Calculated properties

Task: estimate the DFT (LDA) result for wurtzite GaN with Zn on 25% of the cation sites and Zr on 25% of the cation sites (stress-free, one quasi-random Ga24Zn12Zr12N48 cell, uniform polarization reversal through the layered hexagonal structure) (remark: not checked against measurements).
Answer: ferroelectric switching energy barrier 181.5 meV per formula unit, reaction energy of polarization switching, E_final − E_initial, without dopant rearrangement -2.7 meV per formula unit and spontaneous polarization Ps (half the switched charge along c) 112.3 μC cm⁻²

Q: What does r2SCAN+rVV10 give for Ca/Ti co-substituted wurtzite AlN with cation-site fractions of 4.17% Ca and 4.17% Ti (zero external stress, single Al44Ca2Ti2N48 SQS cell, lowest-lying free (unconstrained) switching path found, 48-f.u. cell) (remark: not checked against measurements)?
A: The ferroelectric switching energy barrier is 80.8 meV per formula unit.

Q: What does DFT-PBEsol give for Ce-substituted Pca2₁ Hf0.5Zr0.5O2, 18.8% of cation sites (stress-free, one SQS (Hf13Zr13Ce6O64), homogeneous switching, polar layers become spacers and spacers become polar) (remark: not checked against measurements)?
A: The ferroelectric switching energy barrier is 21.9 meV per formula unit, the reaction energy of polarization switching, E_final − E_initial, without dopant rearrangement is 2.0 meV per formula unit and the spontaneous polarization Ps (half the switched charge along c) is 44.7 μC cm⁻².

Task: estimate the DFT (r2SCAN) result for polar orthorhombic (Pca21) Hf0.5Zr0.5O2 with Lu on 6.25% of the cation sites and Ta on 6.25% of the cation sites (stress-free, one quasi-random Hf14Zr14Lu2Ta2O64 cell, uniform polarization reversal with the polar and spacer layers swapping roles) (remark: not checked against measurements; another path to the same state is lower).
Answer: ferroelectric switching energy barrier 60.6 meV per formula unit

Task: estimate the DFT (r2SCAN) result for Ti-substituted Pca2₁ HfO2, 3.12% of cation sites (σ = 0, Hf31TiO64 SQS (one configuration), homogeneous P reversal through P4_2/nmc) (remark: not checked against measurements).
Answer: ferroelectric switching energy barrier 75.5 meV per formula unit, reaction energy of polarization switching, E_final − E_initial, without dopant rearrangement 0.0 meV per formula unit and spontaneous polarization Ps (half the switched charge along c) 51.8 μC cm⁻²

Task: estimate the DFT-PBEsol result for Pca2_1 ZrO2:(Y,Ti) with 12.5% Y and 6.25% Ti on the cation sublattice and 3.12% charge-compensating V_O on the O sublattice (fully relaxed, one Zr26Y4Ti2O62 SQS, uniform shift-across (SA) switching path through Pbcm, O passing through the cation planes) (remark: not checked against measurements; the polar phase is strongly distorted).
Answer: ferroelectric switching energy barrier 130.9 meV per formula unit, reaction energy of polarization switching, E_final − E_initial, without dopant rearrangement 35.3 meV per formula unit and spontaneous polarization Ps (half the switched charge along c) 70.3 μC cm⁻²

Task: estimate the DFT (r2SCAN) result for Y,Nb-codoped polar orthorhombic ZrO2 (Pca2₁) with 3.12% Y and 3.12% Nb on the cation sites (σ = 0, Zr30YNbO64 SQS (one configuration), homogeneous P reversal through P4_2/nmc) (remark: not checked against measurements).
Answer: ferroelectric switching energy barrier 35.4 meV per formula unit, reaction energy of polarization switching, E_final − E_initial, without dopant rearrangement -1.9 meV per formula unit and spontaneous polarization Ps (half the switched charge along c) 51.2 μC cm⁻²

Q: What does DFT-PBEsol give for wurtzite Ga0.75Sc0.25N alloyed with Gd at 4.17% of the cation sites (zero external stress, single Ga34Sc12Gd2N48 SQS cell, lowest-lying free (unconstrained) switching path found, 48-f.u. cell) (remark: not checked against measurements)?
A: The ferroelectric switching energy barrier is 80.5 meV per formula unit.

Q: What does DFT (r2SCAN) give for wurtzite AlN with Zn on 25% of the cation sites and Hf on 25% of the cation sites (stress-free, one quasi-random Al24Zn12Hf12N48 cell, uniform polarization reversal through the layered hexagonal structure) (remark: not checked against measurements)?
A: The ferroelectric switching energy barrier is 125.2 meV per formula unit, the reaction energy of polarization switching, E_final − E_initial, without dopant rearrangement is -7.1 meV per formula unit and the spontaneous polarization Ps (half the switched charge along c) is 111.3 μC cm⁻².

Q: What does DFT (r2SCAN) give for w-Al0.67Sc0.33N:(Ti,C) with Ti substituting 2.08% of cations and C substituting 2.08% of anions (zero external stress, single Al31Sc16TiCN47 SQS cell, lowest-lying free (unconstrained) switching path found, 48-f.u. cell) (remark: not checked against measurements)?
A: The ferroelectric switching energy barrier is 57.7 meV per formula unit.

Task: estimate the r2SCAN+rVV10 result for wurtzite AlN alloyed with Y at 16.7% of the cation sites (+2% biaxially strained (0001) film, disorder represented by a single Al40Y8N48 SQS, concerted polarization flip through the flat-layered hexagonal structure) (remark: not checked against measurements).
Answer: ferroelectric switching energy barrier 277.3 meV per formula unit and reaction energy of polarization switching, E_final − E_initial, without dopant rearrangement 3.1 meV per formula unit

Q: What does r2SCAN+rVV10 give for Te-substituted Pca2₁ Hf0.5Zr0.5O2, 6.25% of cation sites (σ = 0, Hf15Zr15Te2O64 SQS (one configuration), homogeneous P reversal through P4_2/nmc) (remark: not checked against measurements)?
A: The ferroelectric switching energy barrier is 78.8 meV per formula unit, the reaction energy of polarization switching, E_final − E_initial, without dopant rearrangement is 3.1 meV per formula unit and the spontaneous polarization Ps (half the switched charge along c) is 49.9 μC cm⁻².

Q: What does DFT-PBEsol give for Ca/Si co-substituted wurtzite AlN with cation-site fractions of 8.33% Ca and 8.33% Si (+1% biaxially strained (0001) film, disorder represented by a single Al40Ca4Si4N48 SQS, concerted polarization flip through the flat-layered hexagonal structure) (remark: not checked against measurements)?
A: The ferroelectric switching energy barrier is 345.5 meV per formula unit, the reaction energy of polarization switching, E_final − E_initial, without dopant rearrangement is 2.3 meV per formula unit and the spontaneous polarization Ps (half the switched charge along c) is 126.8 μC cm⁻².

Task: estimate the DFT-PBEsol result for wurtzite Al0.75Sc0.25N alloyed with Y at 8.33% of the cation sites (-2% biaxially strained (0001) film, disorder represented by a single Al32Sc12Y4N48 SQS, concerted polarization flip through the flat-layered hexagonal structure) (remark: not checked against measurements).
Answer: ferroelectric switching energy barrier 371.2 meV per formula unit and reaction energy of polarization switching, E_final − E_initial, without dopant rearrangement 12.7 meV per formula unit

Q: What does HSE06 on r2SCAN+rVV10 geometries give for polar orthorhombic (Pca21) Hf0.5Zr0.5O2 with Ca on 3.12% of the cation sites and compensating vacancies on 1.56% of the O sites (biaxially strained (-1%) (001) film, single Zr16Hf15CaO63 SQS, coherent polarization reversal by exchange of the polar and nonpolar spacer layers) (remark: not checked against measurements)?
A: The ferroelectric switching energy barrier is 54.4 meV per formula unit.

Task: estimate the DFT (r2SCAN) result for Pca2_1 Hf0.5Zr0.5O2:(Al,Ge) with 6.25% Al and 3.12% Ge on the cation sublattice and 1.56% charge-compensating V_O on the O sublattice (stress-free, one SQS (Zr15Hf14Al2GeO63), homogeneous switching, polar layers become spacers and spacers become polar) (remark: not checked against measurements).
Answer: ferroelectric switching energy barrier 27.3 meV per formula unit, reaction energy of polarization switching, E_final − E_initial, without dopant rearrangement 17.1 meV per formula unit and spontaneous polarization Ps (half the switched charge along c) 33.8 μC cm⁻²